| formula | system | theory | remark | result |
|---|---|---|---|---|
| Si-I | nearest-neighbor Hᵢ–Fᵢ pair, in its lowest form at each charge | DD-r2SCAN | - | relaxation volume of the defect with charge 0 15.2 Å^3; slope of the defect formation energy versus biaxial strain in the (001) plane (tensile positive) for charge state 0 -119 meV/%; lowest slope of formation energy vs. tensile strain among defect orientations, uniaxial stress along [110], charge 0 -96 meV/%; strain derivative of the defect formation energy for uniaxial stress along [110] (tensile strain positive), charge state 0, maximum over defect orientations -16 meV/% |
| thermal atomic layer deposition of Ir on Ir(111) from Ir(acac)(CO)₂ and HCHO, with the metal precursor dosed first | doses: 10 Pa for 2 s then 100 Pa for 10 s, with 5 s purges, acac: acetylacetonate | a mean-field microkinetic model on r2SCAN+rVV10//rev-vdW-DF2 (worse than guessing on published processes) | this model missed its lab check; the model has no sink for the precursor's carbon, so any that stays limits growth; self-limited growth, with solid C favoured | net GPC (Ir, 300 °C) 2.8 atoms/nm² |
| reaction Co(tmeda)Cl* + Al(CH3)2Cl2* → Co(tmeda)(CH3)Cl* + Al(CH3)Cl2* on Al/Co-terminated CoAl(110) | tmeda: tetramethylethylenediamine | rev-vdW-DF2 | this method missed its lab check; a bond is so stretched that an adsorbate may be little more than its pieces; a pose with a barely broken bond is lower; the barrier may be far too high, as the path may not begin at the reactant's lowest pose; only an estimate, as no saddle converged | E_act vs. separately adsorbed reactants 2.84 eV |
| gas-phase reaction Ni(CO)4 → Ni(CO)3 + CO | - | ωB97M-V//PBE0-D3(BJ) | this method missed its lab check; unsure, as CCSD(T) disagrees | BDE at 298 K 95.4 kJ/mol; Gibbs free energy of reaction at 298 K and 1 bar 48 kJ/mol; Gibbs free energy of reaction at 500 K and 1 bar 14 kJ/mol; Gibbs free energy of reaction at 700 K and 1 bar -19 kJ/mol |
| SiH3(NMe2) adsorbed on β-Si3N4(0001) with 6.0 F and 6.0 NH per nm² | coverage 0.67 per nm², intact | ωB97M-V//r2SCAN+rVV10 | not checked against measurements | E_ads (negative for stable adsorption) -0.56 eV |
| Mn/Ru(0001) (single adatom) | - | GGA-PBEsol | the same calculation in r2SCAN+rVV10 missed its lab check on metal adatoms | E_ads (vs. isolated atom, negative = bound) -3.986 eV |
| TiI on Si-terminated C54-TiSi₂(111) | - | rev-vdW-DF2 | - | closest Ti(ads)–Si(surf) contact 2.57 Å; nearest-neighbour distance from adsorbate Ti to surface Ti 2.69 Å; intra-adsorbate Ti–I bond length 2.58 Å |
| aqueous cleavage of the Si-Br bond of Si(SiH3)3-Br (a cluster model of silicon after a halogen's etch) by water (helped by NH4⁺) | 3 further explicit waters, etchant at 1 mol/L, associative path | PBE0-D3(BJ)/SMD//B3LYP-D4 | this method missed its lab check | Gibbs energy of activation at 25 °C taken as the largest increase from the reactants or any preceding minimum 39.0 kJ/mol; log10 of the Eyring rate constant per bond (s⁻¹) at 25 °C and 1 M etchant 6.0 |
| InGaZnO₄ (amorphous) | O atom (neighbours Ga at 1.93 Å (which has 5 O), In at 2.16 Å (6 O), In at 2.20 Å (6 O)), defect-free, quenched sample 4, 1 eV broadening, energy scale calibrated to ZnO's measured peak | LAK with a full core hole on r2SCAN geometries | not checked against measurements; a learned potential made the glass | O K-edge XAS peak cross-section (1st of 3 peaks) 1.17 Mb; O K-edge XAS peak cross-section (peak 2 of 3) 0.65 Mb; absolute height of the 3rd of 3 oxygen K-edge absorption peaks 0.63 Mb |
| monoclinic HfO₂, space group P21/c | clamped to the polar phase's (001) plane at -3% biaxial strain, in its own lowest orientation | DFT-LDA | not checked against measurements | direction-averaged clamped-strain static permittivity 16.5; out-of-plane static permittivity at fixed strain, long axis along the film normal and twofold axis in plane 14.2; average high-frequency dielectric constant ε∞ 5.04; smallest eigenvalue of the static εr tensor at zero strain change 13.9; middle eigenvalue of the static dielectric tensor at fixed strain 17.2; largest principal static dielectric constant at fixed strain 18.4 |
| a-InGaZnO (In:Ga:Zn = 1:3:2) | In atom (bonded to 5 O; 3.80 Å from the defect) at interstitial H (charge -1; as H on metal; nearest metals Ga at 1.6 Å, Zn at 2.0 Å, Ga at 2.6 Å, Ga at 2.9 Å and Ga at 3.0 Å) | LAK on r2SCAN geometries | such values missed their lab check, which had only other elements; a learned potential made the glass; usually not the lowest form at this charge | ¹¹⁵In NMR quadrupolar coupling parameter C_Q 385 MHz |
| oxygen vacancy (V_O) in amorphous indium gallium oxide with In:Ga = 1:2 | 180-atom sample no. 4 | HISS + transition-state theory with r2SCAN prefactors | a learned potential made the glass; not checked against measurements; corrected for the glass's own relaxation | log10 D (cm²/s) at 100 °C, EF at the CBM, with trapping in charge state 0 -26.6; log10 D (cm²/s) at 200 °C, EF at the CBM, with trapping in charge state 0 -21.0; log10 D (cm²/s) at 300 °C, EF at the CBM, with trapping in charge state 0 -17.4; log10 D (cm²/s) at 400 °C, EF at the CBM, with trapping in charge state 0 -14.8 |